DFT results

Formula & Space group & Case & Functional & Result \\
\hline
fluorite-type SiO2 & Fm-3m, No. 225 & - & non-SCC DFTB (tight binding) & energy per atom referenced to the P3221 structure 1596 meV per atom \\
BiSbI6 & - & sheet & PBE & IP 6.35 eV \\
V3GeS4O & P-6m2 & - & CHGNet 0.3.0 (machine-learned potential) & Hill shear modulus 33.12 GPa; Young's modulus E in the Hill approximation 87.86 GPa; c11 92.68 GPa; c12 58.62 GPa; c13 70.46 GPa; c33 254.7 GPa \\
GeTiO3 & P4mm & - & GW (G0W0 from PBE) & calculated min. direct gap 4.326 eV \\
MgZnSiO4 & Imma, No. 74 & [010] axis strained uniaxially by +1.2% & rigid-ion Morse (force field) & strain energy Es 1.090 meV per atom; σ_uniaxial (tensile > 0) 3.030 GPa \\
Li4Au3Cu3Ge2 & Cm, No. 8 & +3.6% (010) biaxial strain & PET-MAD-S 1.6 (machine-learned potential) & atomic volume 17.0 Å³/atom \\
MgHfOs2C4 & P4mm, No. 99 & - & PET-OMAD-S (machine-learned potential) & formation enthalpy 0.39 eV atom⁻¹ \\
GaAl2N3 & P63mc & +5.4% shear strain between [1-100] and [0001] & PBE & mh* (harmonic average over directions) 0.690 m_e; strain energy Es 10.12 meV per atom; shear stress τ 5.431 GPa \\
GeSSe & - & two-dimensional structure, -1.2% in-plane uniaxial strain perpendicular to the shortest lattice vector & PBE & strain energy Es 0.962 meV per atom; uniaxial stress (tension positive) -0.500 N/m \\
ZrTiSi2 & Pmn2_1, No. 31 & -0.8% (001) biaxial strain & PBE & calculated energy band gap 0.00 eV \\
Pt6GeSi2 & P31m, No. 157 & +2.25% (0001) biaxial strain & PET-MAD-S 1.6 (machine-learned potential) & atomic volume 15.3 Å³/atom \\
InAlSb2 & P-4m2, No. 115 & +1.5% (001) biaxial strain & PET-OMat-S (machine-learned potential) & atomic volume 33.7 Å³/atom \\